| compound | space group | system | functional | remark | result |
|---|---|---|---|---|---|
| low-k OSG hydrolysis in water with H<sub>3</sub>PO<sub>4</sub> assisting (cluster Si(CH<sub>3</sub>)<sub>2</sub>(OH)-OH, Si-O bond broken) | - | direct reaction in 1 M etchant without forming an adduct, 3 extra explicit solvent waters | ωB97M-V/SMD//B3LYP-D4 | this method missed its lab check; the change with temperature is unreliable | activation free energy at 80 °C (largest rise from the reactants or any earlier minimum) 93.5 kJ mol⁻¹; log₁₀(k<sub>TST</sub>/s⁻¹) per bond (80 °C, [etchant] = 1 M) -1.0; activation free energy at 160 °C (largest rise from the reactants or any earlier minimum) 108.2 kJ mol⁻¹; log₁₀(k<sub>TST</sub>/s⁻¹) per bond (160 °C, [etchant] = 1 M) -0.1 |
| anatase TiO2 | I41/amd | Cr on Ti's site, net spin 1 μB at charge +1 and 2 μB at charge 0 | HSE06 | the host also self-traps holes; such energies were too low in their lab check | vertical photoluminescence energy for hole capture at charge 0 0.18 eV; vertical excitation energy from the VBM to the defect level, initial charge state +1 2.54 eV |
| Si<sub>2</sub>Cl<sub>6</sub>(ads) → 2 SiCl<sub>3</sub>(ads) on NbSi<sub>2</sub>(10-12) (Si-terminated) with a preadsorbed Cl coverage of 7.8 nm⁻² | - | surface cell area 1.53 nm² | RPBE//rev-vdW-DF2 | the surface itself rearranges; counts from the reactant's rearranged layer; the top may be too high, as its layer is in a higher form than the reactant's; only an estimate, as no saddle converged | E<sub>TS</sub> − E(gas-phase reactant) 6.05 eV |
| C-type O<sub>3</sub>Y<sub>2</sub> | - | Cu<sub>Y</sub>, charge +1, spin 1/2, on the Y site with 6 O at a mean 2.28 Å, about C1 symmetry, nucleus: O with 3 Y at 2.27 to 2.37 Å, with the most spin | r2SCAN on HSE06 geometries | - | ¹⁷O quadrupolar coupling constant C<sub>Q</sub> -13.1 MHz; Voronoi spin population of the atom 0.752 electrons |
| excess Rh atom in non-crystalline Y<sub>2</sub>Si<sub>2</sub>O<sub>7</sub> | - | charge state +1, averaged over cells | r2SCAN | a learned potential made the glass | Bader charge on the rhodium (Rh) atom at the migration transition state 0.51 e; net spin moment at the migration saddle point 0.0 μB; nearest-neighbor distance of Rh at the transition state of migration 2.00 Å; E<sub>strain</sub>(TS) of the amorphous host, migration 2.31 eV |
| amorphous multicomponent oxide with In, Ga and Zn cations in a mole ratio of 4:1:1 | - | O atom (bonded to 3 In and 1 Ga; 2.84 Å from the defect) at interstitial H (charge -1; as H on metal; nearest metals Zn at 1.8 Å, In at 1.8 Å, Zn at 3.2 Å, Ga at 3.4 Å and Ga at 3.7 Å) | HSE06 on r2SCAN geometries | such values missed their lab check; a learned potential made the glass; usually not the lowest form at this charge; includes a lasting rearrangement of the glass; the sign means little, as η is near 1 | oxygen-17 quadrupolar coupling C_Q 2.95 MHz |
| wurtzite Al<sub>0.67</sub>Sc<sub>0.33</sub>N(0001) capacitor with short-circuited Pt(111) electrodes | - | 8 cation planes thick, ordered alloy with zigzag chains of the rarer cation, fcc Pt strained to fit the film, single domain, with In in place of all the outermost cations at its top interface, polarized away from the top interface | LDA on r2SCAN+rVV10 geometries | not checked against measurements; an interface reacted | Φ<sub>n</sub>(top interface) − Φ<sub>n</sub>(stoichiometric top interface) 0.54 eV |
| the reaction Ru(CH2CHCHCH2)(PhEt)* → Ru(CH2CHCHCH2)* + PhEt* on Ru(0001) precovered with 7.5 CO per nm² | - | 1.59 nm² cell, PhEt: ethylbenzene | harmonic transition-state theory on r2SCAN+rVV10//rev-vdW-DF2 | the same calculation in rev-vdW-DF2 missed its lab check on clean surfaces' barriers; may be too fast, as any rise to the separated fragments isn't counted | decadic logarithm of the reactive sticking coefficient at 300 °C in the absence of blocking by the layer 0.0 |
| amorphous In-Ga-Zn oxide (In:Ga:Zn = 2:1:3) | - | O atom (bonded to 1 In and 3 Zn; 2.38 Å from the defect) at an O vacancy (charge +2; the missing O was bonded to 1 Ga and 2 Zn; nearest metals Zn at 2.0 Å, Ga at 2.4 Å, Zn at 2.7 Å, Zn at 2.8 Å and Ga at 3.3 Å) | r2SCAN | not checked against measurements; a learned potential made the glass; includes a lasting rearrangement of the glass; without the cell's charged background, about 0.2 eV higher per unit of positive charge; with the core hole its sign may differ | initial-state O 1s binding energy relative to the average for oxygen in the defect-free film 0.47 eV; O 1s BE shift (initial state only, same atom, defective minus pristine) 0.55 eV |
| surface reaction CHC(C)NCCHN_ads → CHC(C)N_ads + CCHN_ads at the Co/Si-terminated (110) surface of CoSi<sub>2</sub> | - | - | rev-vdW-DF2 | this method missed its lab check | energy barrier for the surface reaction from the adsorbed initial state 0.82 eV |
| perovskite SrZrO3 with 1 Sr vacancy and 1 O vacancy in 8 formula units | - | lowest arrangement found, stress-free, space group Pm, pseudocubic axes a ≤ b ≤ c | PBEsol | the same calculation in r2SCAN+rVV10 missed its lab check; the cell is polar, so this may be a frozen ferroelectric's response | soft TO mode frequency for E ∥ a 86 1/cm; b-axis soft-mode frequency 226 1/cm; soft TO mode frequency for E ∥ c 207 1/cm; relative weight of the soft mode in the phonon part of the permittivity (E ∥ a) 0.11; fraction of the b-axis ionic permittivity due to the soft mode 0.18; fractional soft-mode contribution to ε<sub>ion</sub> along c 0.23 |
| bare Mo(110) | - | band of the wag of NH2 bonded to two Mo (mixed with the twist of NH2 bonded to two Mo; the lower in wavenumber of 2 such; one mode per cell) at the reacting site after the step N2H4 → NH2* + NH2* (N2H4 dissociates at its N-N bond), 1.1 nm² cell | r2SCAN+rVV10 | the product may have lower forms | relative contribution of the named vibration to the band 70 % |
| zincite (OZn) | - | Mo<sub>Zn</sub>, defect charge +3, spin moment 1 μ<sub>B</sub>, 1×10²⁰ defects per cm³, phonon-electron scattering not included | r2SCAN + T-matrix and Boltzmann transport | this method missed its lab check on dopants that give free carriers; leaves out scattering by the defect's spin or reorientation; the longest shear waves are probably too slow | average mass-only phonon-defect scattering rate at 0.5 THz 0.0028 ns⁻¹; average mass-only phonon-defect scattering rate at 1 THz 0.045 ns⁻¹ |
| tetragonal (P42/nmc) HfO2 with Y on 6.25% of the cation sites and W on 3.12% of the cation sites | - | stress-free, one quasi-random Hf29Y2WO64 cell | r2SCAN+rVV10 | - | average effective coordination number of O 3.2; average first-shell bond length of O 2.124 Å |
| the reaction H2* + F* → HF* + H* on Si-terminated Mo5Si3(110) | - | - | rev-vdW-DF2 | not checked against measurements | Δ<sub>r</sub>E for separately adsorbed species 0.47 eV |
| HfO<sub>2</sub> | Pca2<sub>1</sub>, no. 29 | In<sub>Hf</sub>, charge +1, spin 1, about C1 symmetry, nucleus: In with 7 O at 2.06 to 2.44 Å, part of the defect, 2.33 Å from the atom with the most spin | HSE06 | a lower, rearranged state exists; the electron may be partly the host's own; the isotropic part lacks core polarization | ¹¹⁵In isotropic hyperfine constant -84.8 MHz; anisotropic ¹¹⁵In hyperfine interaction constant b (A∥ = a + 2b) 1.09 MHz |
| the reaction CH2N* → HCN* + H* on Ru/Si-terminated CsCl-type RuSi(110) precovered with 14.4 Si per nm² | - | 0.97 nm² cell | r2SCAN+rVV10//rev-vdW-DF2 | not checked against measurements; the surface itself rearranges | Δ<sub>r</sub>E for separately adsorbed species 0.97 eV |
| Ir(CH2CHCHCH2)Cp adsorbed on Ir(211) precovered with 5.5 H per nm² | - | surface cell area 1.82 nm² | optB88-vdW//rev-vdW-DF2 | the same calculation in rev-vdW-DF2 missed its lab check on clean surfaces | formation energy (against Ir(CH2CHCHCH2)Cp(g)) -3.30 eV; weakening of adsorption relative to the clean surface (positive if weaker) 1.00 eV |
| low-density a-InGaZnO<sub>4</sub> model with ρ = 5.24 g·cm⁻³ | - | H atom (neighbours In at 1.75 Å (which has 4 O); nearest O at 2.51 and 2.61 Å) at an O vacancy holding one H (charge -1; as H on metal; the missing O was bonded to 1 In, 1 Ga and 1 Zn; nearest metals Ga at 1.5 Å, Zn at 1.7 Å, In at 2.3 Å, Zn at 3.0 Å and Zn at 3.3 Å) | HSE06 on r2SCAN geometries | such values missed their lab check, which had only other elements; a learned potential made the glass; it may ionize in a larger cell; metals trap two of the electrons, and in HSE06 such forms are almost never as stable as charge +1 | electric quadrupole coupling constant C_Q of the ²H nucleus 0.057 MHz; electric field gradient asymmetry parameter 0.13 |
| short-circuited VN(001)/PbZr<sub>0.5</sub>Ti<sub>0.5</sub>O<sub>3</sub>(001)/VN(001) heterostructure with PbZr<sub>0.5</sub>Ti<sub>0.5</sub>O<sub>3</sub> in the tetragonal P4mm phase | - | 17 cation planes thick, ending in PbO, ordered alloy, rock-salt VN strained to fit the film, abrupt single-domain model | r2SCAN+rVV10 | the same calculation in HSE06 missed its lab check; carriers spilled into the film in r2SCAN+rVV10, so barriers and fields reflect a pinned band edge, not the interface | electron SBH at the interface on the tail side of the polarization vector -0.15 eV; φ<sub>Bn</sub> at the interface where P points from the film into the electrode 0.61 eV; hole SBH at the interface on the tail side of the polarization vector 2.95 eV; E<sub>F</sub> − E<sub>V</sub> at the interface that the polarisation points towards 2.19 eV |
| amorphous In-Ga oxide (In:Ga = 3:1) | - | O atom (bonded to 2 In and 1 Ga; 2.87 Å from the defect) at interstitial H (charge -1; as H on metal; nearest metals In at 1.8 Å, In at 1.9 Å, Ga at 2.8 Å, In at 3.1 Å and In at 3.4 Å) | r2SCAN | not checked against measurements; a learned potential made the glass; usually not the lowest form at this charge; without the cell's charged background, about 0.2 eV higher per unit of positive charge; with the core hole its sign may differ | initial-state O 1s binding energy relative to the average for oxygen in the defect-free film 0.23 eV; O 1s BE shift (initial state only, same atom, defective minus pristine) -0.20 eV |
| hexagonal BN | - | Al<sub>B</sub>-B<sub>N</sub>, at the measured lattice, charge +1, spin 1/2, about Cs symmetry, nucleus: N with 3 B at 1.51 Å and 1 Al at 1.99 Å, 3.87 Å from the atom with the most spin | PBEsol on HSE06 geometries | - | isotropic part of the nitrogen-14 hyperfine tensor 3.02 MHz; nitrogen-14 anisotropic hyperfine parameter (A∥ − a)/2 0.66 MHz; ¹⁴N NQCC 0.38 MHz; Voronoi spin population of the atom 0.011 electrons |
| HF-assisted aqueous H<sub>2</sub>O<sub>2</sub> oxidation of Si-H in the Si(SiH<sub>3</sub>)F<sub>2</sub>-H model cluster of silicon | - | stepwise oxidation mechanism, with 3 additional explicit waters, etchant as a preformed complex at 1 M | PBE0-D3(BJ)/SMD//B3LYP-D4 | this method missed its lab check; the change with temperature is unreliable | log10 k (Eyring, per bond, k in s⁻¹, 80 °C, 1 M preassociated etchant) 1.0 |
| amorphous Ga-Zn oxide (Ga:Zn = 1:1) | - | Zn atom (bonded to 4 O at 1.94 to 2.01 Å) (the higher in coupling of 2 such), defect-free, quenched sample 8 | r2SCAN with semicore states | such values missed their lab check; a learned potential made the glass | C_Q(⁶⁷Zn) -8.6 MHz |